Computed values

Formula & System & Method & Remark & Core-level Sn 3d5/2 binding energy (from the vacuum level of the adsorbate-free surface, calibrated to one measured line) [eV] \\
\hline
α-cristobalite-type SiO2(101) with 4.9 CH3/nm² attached to surface silicon atoms & Sn atom (in C4H12N2Sn, which has no bond to the surface; bonded to 2 N) of reacted Sn(NMe2)4 (split into C7H21N3Sn (with CH3 from the slab, with no bond to the surface) and C2H6N (on Si)), θ = 0.61 nm⁻² & PBEsol ΔSCF on r2SCAN+rVV10 geometries & its lab check passed, but had no case like this; its calibration, in a metal, may not carry over; other products may be lower & 489.99 \\